DFT results

A 2D sheet of HfSHBr (space group R3m, #160) (2-layer stack) was studied in rev-vdW-DF2 (remark: doubtful: the result may have an error that comes from the set-up or the analysis), where its electron effective mass equals 2.54 m_e.
A (010) thin film of Co2Ni3As2 (approximately 11 Å thick, indexed in the ordered unit cell, with Fe on the outermost Co sites) was studied in HSE06 hybrid DFT, where its computed band gap equals 0.00 eV.
The neutral Sr_Nb defect in Sr2FeNbO6 (space group P21/c, #14) (40-site supercell) was studied in r2SCAN meta-GGA (remark: not the ground state; doubtful: the run may have ended in a false, metastable or unconverged electronic or spin state), where its net spin moment of the cell equals 13 μB and its largest spin moment on one atom equals 3.282 μB.
A (010) slab of Ba2HgO2Br2 (space group C2/m, #12) (10.6-Å-thick slab) was studied in HSE06 hybrid DFT, where its ionization potential equals 5.89 eV.
Within r2SCAN meta-GGA, the Cd_Mg defect (next to 1 Mg, 9 Ni, 3 Rh and 3 Y) in Mg3YRhNi7 (space group Cm, #8) (sublattice concentration 1/9) is found to have a substitution energy of 0.44 eV.
A15 Nb3Pt was studied in MS-PBEl, where its density of states within about 0.4 eV of the Fermi level equals 1.085 states/eV per atom.
A (010) slab of La4N2SSe2 (space group C2/m, #12) (6.0-Å-thick slab) was studied in r2SCAN meta-GGA, where its electron affinity equals 2.92 eV.
The neutral Y_Sc defect in Mg14YSc (space group P4/mmm, #123) (64-atom simulation cell, with respect to the elemental phases) was studied in HSE06 hybrid DFT (remark: doubtful: it includes the strain energy of another functional's geometry), where its formation energy equals -0.34 eV.
The neutral Ni_P defect in SrNi6P2 (space group P4/mmm, #123) (36-atom simulation cell, with respect to the elemental phases) was studied in SevenNet-0 (machine-learned potential), where its formation energy equals 2.64 eV.
Within r2SCAN+SOC, Ni substituting for Rh in IrRhIn2 (space group P4/mmm) (1 in 8) is found to have a density of states within about 0.4 eV of the Fermi level of 0.423 states/eV per atom.
Ti2CrMnO8 (space group Cm, #8) was studied in r2SCAN meta-GGA, where its density of states within about 0.4 eV of the Fermi level equals 0.135 states/eV per atom, its spin polarisation near the Fermi level equals 99.99 %, its shear modulus (Hill average) equals 76.56 GPa, its Young's modulus (Hill average) equals 203.0 GPa, its largest spin moment on one atom equals 2.549 μB and its energy of mixing from Cr3MnO8 and Ti3MnO8 in the Cm structure equals 10.51 meV/atom.
The neutral V_Sr defect (site 2 of 5) in Sr11Ca (space group P4/mmm, #123) (supercell size: 24 atoms, chemical potential limit: Sr-rich) was studied in DFT-LDA (remark: doubtful: it includes the strain energy of another functional's geometry), where its formation energy equals 1.65 eV.
half-Heusler HoAuPb was studied in DFT-LDA, where its magnetic moment equals 1.29 μB/atom.
Within r2SCAN meta-GGA, Ba5Ca (space group Amm2, #38) is found to have a volume of 61.4 Å³/atom.
Within HISS, the neutral V_Te defect (site 7 of 9) in a sheet of Bi3InSb2Te9 (30-site supercell) is found to have an ionization potential of 5.24 eV.
Within rev-vdW-DF2, a 2D sheet of ZrSnS4 (space group C2/c, #15) (1L) is found to have an ionization potential of 6.86 eV.